Calculated properties

With transition-state theory on HSE06-D3(BJ)//r2SCAN+rVV10, we obtain for the reaction Si2H6(g) → Si2H5* + H* (dissociative adsorption) at the two atoms of one dimer (bare Si and bare Si) on clean Si0.5Ge0.5(001)-2×1, strained to the lattice of Si (−2.0%) (2.36 nm² cell) (remark: r2SCAN+rVV10 missed its lab check on barriers; one random arrangement of the alloy) a lg(r/s⁻¹) per free surface site, gas → TS, 1 Torr, 600 °C of 4.1, a lg(r/s⁻¹) per free surface site, gas → TS, 1 Torr, 800 °C of 3.6, a lg(r/s⁻¹) per free surface site, gas → TS, 1 Torr, 1000 °C of 3.2, a log10[k(400 °C)/s⁻¹], starting from the adsorbed state of 10.4, a log10[k(600 °C)/s⁻¹], starting from the adsorbed state of 10.7 and a log10[k(800 °C)/s⁻¹], starting from the adsorbed state of 10.9.
Calculations on C interstitial solute at the (111) TB in MnP-type NiSi (one impurity atom per 1.14 nm²) with DFT-PBEsol (remark: not checked against measurements; the cut leaves faces that lie above the crystal's plain ones) yield a Rice-Wang strengthening energy per solute atom (positive = strengthening, negative = embrittling), solute left at its as-cleaved site of 0.86 eV.
Calculations on B2* → 2 B* on Mo(110) with harmonic transition-state theory on r2SCAN+rVV10//rev-vdW-DF2 (remark: the same calculation in rev-vdW-DF2 missed its lab check on barriers; the saddle has no imaginary mode on a rigid slab) yield a log10 k_f(200 °C) in s⁻¹ of 8.5, a log10 k_f(300 °C) in s⁻¹ of 9.4, a log10 k_f(400 °C) in s⁻¹ of 10.0 and a base-10 logarithm of the per-site reverse rate constant in s⁻¹ at 300 °C and unit coverages of 10.7.
With transition-state theory on rev-vdW-DF2//r2SCAN+rVV10, we obtain for bis(ethylcyclopentadienyl)ruthenium adsorbed on a full inhibitor layer of (dimethylamino)trimethylsilane (bound by SiMe3(NMe2) → SiC5H14N* + ½ H2; 1.9 per nm²), less one molecule per cell, on bare Ru(0001) slab (1.57 nm² of surface per supercell) (remark: not checked against measurements; with estimated vibrations) an Arrhenius activation energy of molecular desorption at 250 °C of 0.88 eV, a 150 °C rate constant for desorption as the intact molecule, as log10(k/s⁻¹) of 7.9, a 250 °C rate constant for desorption as the intact molecule, as log10(k/s⁻¹) of 10.0 and a 350 °C rate constant for desorption as the intact molecule, as log10(k/s⁻¹) of 11.3.